Computed values

According to r²SCAN, Ti6RuFe in #139 has a density of states within about 0.2 eV of the Fermi level of 1.082 states/eV per atom. At the PBEsol level, Ti3MoNi2 in P4/mmm shows a volume of 13.9 Å³/atom. At the HSE06 level, a neutral Te-site vacancy (V(Te)) (next to 1 Cr and 3 Cu) in BaCuCrTe3 in #11 (24-atom host supercell) shows a calculated widest gap near the Fermi level of 0.584 eV, a calculated gap between filled and empty levels of 0.584 eV, a net spin moment of the cell of 12 μB and a largest spin moment on one atom of 3.623 μB. At the HSE06 level, a neutral Pd-site vacancy (V(Pd)) in YPdGa2Al4 in #123 (relative to the pure elements, supercell of 32 atoms) (remark: doubtful: it includes the strain energy of another functional's geometry) shows a formation energy of 3.52 eV. According to vdW-DF3-opt1, the (111) surface of Ni6BSn2 in Fm-3m (17.4 Å film) (remark: doubtful: it includes the strain energy of another functional's geometry) has a surface energy of 1.49 J/m2. At the WC level, the (110) surface plane of ThAu2In in #225 (slab thickness = 12.5 Å) shows a density of states within about 0.2 eV of the Fermi level of 0.598 states/eV per atom. At the HISS level, the (010) surface plane of ScZr5N6 in #12 (slab thickness = 4.8 Å) shows a work function of 2.73 eV. According to PBEsol, the (100) surface of Cd4HgS5 in Imm2 (8.3 Å film) has an ionization potential of 5.89 eV.